DFT results

PBEsol at r2SCAN's lattice gives the Si–Si complex (Si_Ga–Si_Ga) in zinc-blende GaP in F-43m (charge 0, Cs symmetry) (remark: the structure may be metastable in r2SCAN) a mean distance from Si to 3 P neighbours for the defect's Si with the shorter distance to its nearest P, 64-site cell, one k-point of 2.270 Å and a mean Si–P distance (3 P neighbours) at the defect Si with the longer distance to its nearest P, 64-site cell, 1 k-point of 2.283 Å.